Calculated properties

1. orthorhombic Mg2HfO4 (space group #74): HSE06+BSE binding energy of the lowest direct exciton 0.908 eV, energy of the lowest bright exciton 5.401 eV, refractive index at 589 nm with excitons 1.922
2. monoclinic KO (dipotassium peroxide) (space group #12): G0W0+BSE binding energy of the lowest direct exciton 2.386 eV, energy of the lowest bright exciton 3.799 eV
3. CsLiPbF6 (space group P312): HSE06+BSE binding energy of the lowest direct exciton 3.264 eV, energy of the lowest bright exciton 2.945 eV
4. orthorhombic KCO2H (space group #63): G0W0+BSE binding energy of the lowest direct exciton 3.739 eV, refractive index at 589 nm with excitons 1.506
5. rhombohedral LiHF2 (lithium hydrogen difluoride) (space group #166): HSE06+BSE binding energy of the lowest direct exciton 2.393 eV, energy of the lowest bright exciton 8.826 eV, refractive index at 589 nm with excitons 1.430; vs measured: refractive index 1.408 (at 589 nm, greatest principal value)
6. Sr2AlNbO6 (space group Fm-3m), +3% biaxial strain in the (111) plane: HSE06+BSE binding energy of the lowest direct exciton 0.671 eV, refractive index at 589 nm with excitons 2.193
7. alpha-V2O5 (space group Pmmn), +2.25% shear strain between [010] and [100]: HSE06+BSE binding energy of the lowest direct exciton 1.207 eV, energy of the lowest bright exciton 2.981 eV
8. monoclinic KAuO2 (potassium aurate(III)) (space group #12): HSE06+BSE binding energy of the lowest direct exciton 2.041 eV
9. ZnZrF6 (space group R-3): HSE06+BSE binding energy of the lowest direct exciton 2.553 eV, energy of the lowest bright exciton 6.521 eV, refractive index at 589 nm with excitons 1.571
10. monoclinic SiBr2Cl (space group #12): G0W0+BSE binding energy of the lowest direct exciton 1.500 eV, energy of the lowest bright exciton 5.803 eV, refractive index at 589 nm with excitons 1.726
11. tetragonal SrSeO4 (strontium selenate) (space group #88), biaxial ε∥ = -2.25%, (001) plane: HSE06+BSE binding energy of the lowest direct exciton 1.693 eV, refractive index at 589 nm with excitons 1.817
12. delafossite LaCuO2, +1% uniaxial deformation along [11-20]: HSE06+BSE (remark: doubtful) binding energy of the lowest direct exciton 0.677 eV, energy of the lowest bright exciton 3.216 eV, refractive index at 589 nm with excitons 2.296
13. Hf3ZrO8 (space group I-42m): HSE06+BSE binding energy of the lowest direct exciton 0.431 eV, energy of the lowest bright exciton 5.774 eV, refractive index at 589 nm with excitons 2.247
14. trigonal LuAlWO6 (space group #149), constrained to the LaAlWO6 lattice: HSE06+BSE (remark: doubtful) binding energy of the lowest direct exciton 1.042 eV, energy of the lowest bright exciton 3.758 eV, refractive index at 589 nm with excitons 2.220
15. Rb2TlSbO4 (space group Imm2): HSE06+BSE binding energy of the lowest direct exciton 1.066 eV, energy of the lowest bright exciton 2.921 eV, refractive index at 589 nm with excitons 2.148
16. BeS (space group P-3m1): HSE06+BSE binding energy of the lowest direct exciton 0.691 eV, energy of the lowest bright exciton 5.266 eV, refractive index at 589 nm with excitons 2.318
17. trigonal CsZnBiBr6 (space group #149), constrained to the CsCdBiBr6 lattice: HSE06+BSE binding energy of the lowest direct exciton 1.061 eV, energy of the lowest bright exciton 3.369 eV, refractive index at 589 nm with excitons 2.203
18. scheelite-type calcium molybdenum oxide (space group #88), biaxial ε∥ = +0.5%, (110) plane: HSE06+BSE binding energy of the lowest direct exciton 1.445 eV, energy of the lowest bright exciton 3.959 eV, refractive index at 589 nm with excitons 2.073; vs measured: unstrained CaMoO4 (I41/a): refractive index 1.97
19. tetragonal AlB4N5 (space group #119), at 5 GPa: HSE06+BSE binding energy of the lowest direct exciton 0.386 eV, refractive index at 589 nm with excitons 2.148
20. YHf2NbO8 (space group I-4), on the lattice of ScHf2NbO8: HSE06+BSE binding energy of the lowest direct exciton 0.713 eV, refractive index at 589 nm with excitons 2.270
21. cubic BeO (beryllia) (space group #216), under biaxial strain of +3% in the (001) plane, other dimensions fixed: HSE06+BSE binding energy of the lowest direct exciton 0.599 eV, energy of the lowest bright exciton 8.100 eV, refractive index at 589 nm with excitons 1.834; vs measured: unstrained BeO (bromellite (wurtzite type), P63mc): refractive index 1.719 (at 589 nm); unstrained BeO (wurtzite, P63mc): exciton binding energy 175 meV
22. orthorhombic BS (boron monosulfide) (space group #42): HSE06+BSE binding energy of the lowest direct exciton 0.364 eV, energy of the lowest bright exciton 3.803 eV, refractive index at 589 nm with excitons 2.616
23. trigonal SrZn2F6 (space group #162), -2% uniaxial deformation along [1-100]: HSE06+BSE binding energy of the lowest direct exciton 1.735 eV, energy of the lowest bright exciton 5.951 eV, refractive index at 589 nm with excitons 1.522
24. hexagonal BN (boron nitride) (space group #187), +0.5% uniaxial deformation along [0001]: HSE06+BSE binding energy of the lowest direct exciton 0.695 eV, energy of the lowest bright exciton 5.117 eV, refractive index at 589 nm with excitons 2.175; vs measured: unstrained BN (cubic, F-43m): refractive index 2.097 (at 712.5 nm, 300 K); unstrained BN (hBN, P63/mmc): exciton binding energy 149 meV (single crystal, optical absorption and cathodoluminescence)